Simulation summary

We ran BLYP on a Ni3Sb2As2(010) slab (No. 14) (t_film = 12.7 Å) (remark: doubtful: it includes the strain energy of another functional's geometry) and found that its surface energy is 0.45 J/m².
We ran DFT (r2SCAN) on a delafossite CuSmO2(11-20) slab (t_film = 3.6 Å) and found that its surface energy is 0.73 J/m².
We ran HSE12s on the (010) surface of Nb5V (C2/m) (13.6 Å film) (remark: doubtful: it includes the strain energy of another functional's geometry) and found that its surface energy is 2.14 J/m².
We ran SG4 on a SnCu2Au2(100) slab (No. 127) (t_film = 10.4 Å) (remark: doubtful: it includes the strain energy of another functional's geometry) and found that its surface energy is 1.19 J/m².
We ran hybrid DFT (HSE06) on the (001) surface of Bi5Se8 (F-43m) (17.9 Å film) (remark: doubtful: it includes the strain energy of another functional's geometry) and found that its surface energy is 0.11 J/m².
We ran r2SCAN+SOC on a NbHf4C5(100) slab (No. 87) (t_film = 10.8 Å) (remark: doubtful: it includes the strain energy of another functional's geometry) and found that its surface energy is 2.53 J/m².
When a La5BaSb6(010) slab (No. 12) (t_film = 20.8 Å) is calculated with HSEsol (remark: doubtful: it includes the strain energy of another functional's geometry), the surface energy is 0.93 J/m².
When a SnCaO3(10-11) slab (No. 148) (t_film = 9.1 Å) is calculated with SevenNet-0 (machine-learned potential), the surface energy is 1.22 J/m².
When a SnIrCa(100) slab (No. 129) (t_film = 6.6 Å) is calculated with DFT-LDA (remark: doubtful: it includes the strain energy of another functional's geometry), the surface energy is 1.21 J/m².
We ran r2SCAN+rVV10 on a Heusler CuNi2Sb(110) slab (t_film = 10.4 Å) and found that its surface energy is 1.39 J/m².
We ran r2SCAN+SOC on an AlHf4C2Se(11-20) slab (No. 187) (t_film = 5.0 Å) (remark: doubtful: it includes the strain energy of another functional's geometry) and found that its surface energy is 2.27 J/m².
We ran MACE-MPA-0 (machine-learned potential) on the (110) surface of Hf2CN (P4/nmm) (4.6 Å film) and found that its surface energy is 1.74 J/m².
When a W2K2O7(010) slab (No. 14) (t_film = 20.6 Å) is calculated with DFT (PBEsol), the surface energy is 0.18 J/m².
We ran PET-OMAD-S (machine-learned potential) on a SnPb2S3(100) slab (No. 71) (t_film = 4.1 Å) and found that its surface energy is 0.24 J/m².
We ran DFT (r2SCAN) on the (100) surface of CaNiSi3 (I4mm) (6.1 Å film) and found that its surface energy is 1.08 J/m².
We ran DFT (PBEsol) on a BaLiP(11-20) slab (No. 194) (t_film = 4.5 Å) and found that its surface energy is 0.58 J/m².
When a Bi4ScMg2Ba2(001) slab (No. 12) (t_film = 7.2 Å) is calculated with DFT-LDA (remark: doubtful: it includes the strain energy of another functional's geometry), the surface energy is 0.59 J/m².
We ran MACE-MPA-0 (machine-learned potential) on the (11-20) surface of SmPdP (P63/mmc) (6.2 Å film) and found that its surface energy is 1.30 J/m².
We ran vdW-DF2 on an Al2BaGe2(100) slab (No. 139) (t_film = 8.5 Å) (remark: doubtful: it includes the strain energy of another functional's geometry) and found that its surface energy is 0.56 J/m².
We ran DFT (PBEsol) on a W3B2(101) slab (No. 127) (t_film = 8.4 Å) and found that its surface energy is 3.67 J/m².
When a Ni2SeTe2(100) slab (No. 2) (t_film = 10.9 Å) is calculated with BLYP (remark: doubtful: it includes the strain energy of another functional's geometry), the surface energy is 0.07 J/m².
We ran MS2 on a V2Mg3O8(0001) slab (No. 166) (t_film = 9.1 Å) (remark: doubtful: it includes the strain energy of another functional's geometry) and found that its surface energy is 1.67 J/m².
We ran optB88-vdW on the (110) surface of Ta8Co (I4/mmm) (20.3 Å film) (remark: doubtful: it includes the strain energy of another functional's geometry) and found that its surface energy is 2.74 J/m².
We ran DFT-LDA on a NiRh3(110) slab (No. 47) (t_film = 10.8 Å) (remark: doubtful: it includes the strain energy of another functional's geometry) and found that its surface energy is 2.71 J/m².
We ran r2SCAN+rVV10 on an Au3O4(001) slab (No. 14) (t_film = 8.1 Å) and found that its surface energy is 1.58 J/m².
We ran DFT (r2SCAN) on a PtIr3(110) slab (No. 123) (t_film = 7.7 Å) and found that its surface energy is 2.87 J/m².
When the (010) surface of Ba2GeNAs (P21/m) (10.4 Å film) is calculated with DFT-LDA (remark: doubtful: it includes the strain energy of another functional's geometry), the surface energy is 0.64 J/m².
We ran HISS on a Cr4Mo3(110) slab (No. 139) (t_film = 8.4 Å) (remark: doubtful: it includes the strain energy of another functional's geometry) and found that its surface energy is 3.58 J/m².
When a Co5Nb(100) slab (No. 65) (t_film = 3.6 Å) is calculated with hybrid DFT (HSE06) (remark: doubtful: it includes the strain energy of another functional's geometry), the surface energy is 1.86 J/m².
We ran DFT (PBEsol) on an Au2CsP(110) slab (No. 63) (t_film = 8.7 Å) and found that its surface energy is 0.53 J/m².
We ran r2SCAN+rVV10 on a HgTl2Se2(010) slab (No. 55) (t_film = 11.4 Å) and found that its surface energy is 0.39 J/m².
When an In5Se(010) slab (No. 8) (t_film = 3.8 Å) is calculated with DFT (PBEsol) (remark: doubtful: the cells may differ in a second way, such as a distortion that only some of them made, so their differences needn't come from the stated change), the surface energy is 0.44 J/m².